Computed values

When Au<sub>4</sub>Ba<sub>2</sub>BiGe<sub>3</sub> (space group P-4m2) is calculated with r²SCAN, the average Bader volume of Ba is 25.8 Å^3, the average Bader volume of Au is 25.9 Å^3, the average Bader volume of Ge is 20.3 Å^3 and the average Bader volume of Bi is 27.1 Å^3. We ran r2SCAN+rVV10 on C<sub>6</sub>H<sub>9</sub>N<sub>3</sub>S (space group P-1) and found that its average Bader volume of C is 9.4 Å^3, its average Bader volume of H is 5.5 Å^3, its average Bader volume of N is 13.2 Å^3 and its average Bader volume of S is 29.9 Å^3. When Sc3NiIr2Al3 (space group P-62m) is calculated with r²SCAN, the average Bader volume of Sc is 10.5 Å^3, the average Bader volume of Ni is 26.8 Å^3, the average Bader volume of Ir is 31.2 Å^3 and the average Bader volume of Al is 9.2 Å^3. We ran r²SCAN on ordered Sn<sub>0.8</sub>Ge<sub>0.2</sub>S (space group I4) and found that its average Bader volume of Sn is 22.8 Å^3, its average Bader volume of Ge is 18.3 Å^3 and its average Bader volume of S is 26.5 Å^3. When KNpPdTe<sub>3</sub> (space group P2<sub>1</sub>/m) is calculated with r2SCAN+rVV10, the average Bader volume of K is 21.9 Å^3, the average Bader volume of Pd is 21.1 Å^3, the average Bader volume of Np is 22.4 Å^3 and the average Bader volume of Te is 42.7 Å^3. We ran r²SCAN on Cu2NiGeSe4 (space group C2) and found that its average Bader volume of Cu is 14.8 Å^3, its average Bader volume of Ni is 14.5 Å^3, its average Bader volume of Ge is 16.5 Å^3 and its average Bader volume of Se is 26.9 Å^3. When CaLaPd2Ge4 (space group Amm2) is calculated with r²SCAN, the average Bader volume of Ca is 14.5 Å^3, the average Bader volume of La is 22.4 Å^3, the average Bader volume of Pd is 21.1 Å^3 and the average Bader volume of Ge is 21.8 Å^3. We ran r2SCAN+rVV10 on Sc3Bi2Te (space group C2/m) and found that its average Bader volume of Sc is 12.7 Å^3, its average Bader volume of Bi is 40.3 Å^3 and its average Bader volume of Te is 39.0 Å^3. When CaMg9Ni3 (space group C2/m) is calculated with r²SCAN, the average Bader volume of Ca is 15.8 Å^3, the average Bader volume of Mg is 10.4 Å^3 and the average Bader volume of Ni is 46.7 Å^3. We ran r2SCAN+rVV10 on Ba<sub>3</sub>Se<sub>4</sub>Y (space group Cmmm) and found that its average Bader volume of Ba is 28.1 Å^3, its average Bader volume of Y is 17.2 Å^3 and its average Bader volume of Se is 38.9 Å^3. We ran r2SCAN+rVV10 on CeGdSe<sub>3</sub> (space group Pnma) and found that its average Bader volume of Ce is 20.5 Å^3, its average Bader volume of Gd is 17.4 Å^3 and its average Bader volume of Se is 30.7 Å^3. When Ca<sub>3</sub>P<sub>4</sub>Pd<sub>7</sub> (space group C2/m) is calculated with r²SCAN, the average Bader volume of Ca is 12.3 Å^3, the average Bader volume of Pd is 18.2 Å^3 and the average Bader volume of P is 17.7 Å^3. When BBiZr<sub>2</sub> (space group P6<sub>3</sub>/mmc) is calculated with r²SCAN, the average Bader volume of Zr is 15.0 Å^3, the average Bader volume of B is 18.0 Å^3 and the average Bader volume of Bi is 31.7 Å^3. We ran r²SCAN on Sc2MgPt4In (space group P4/mmm) and found that its average Bader volume of Sc is 9.8 Å^3, its average Bader volume of Mg is 5.3 Å^3, its average Bader volume of Pt is 24.1 Å^3 and its average Bader volume of In is 15.3 Å^3. We ran r2SCAN+rVV10 on Rb3Ac3NpSe8 (space group R-3m) and found that its average Bader volume of Rb is 29.6 Å^3, its average Bader volume of Ac is 26.4 Å^3, its average Bader volume of Np is 20.8 Å^3 and its average Bader volume of Se is 42.4 Å^3. When Cu<sub>3</sub>LaO<sub>12</sub>Ti<sub>4</sub> (space group Im-3) is calculated with r2SCAN+U, the average Bader volume of La is 15.6 Å^3, the average Bader volume of Cu is 10.2 Å^3, the average Bader volume of Ti is 6.8 Å^3 and the average Bader volume of O is 11.3 Å^3.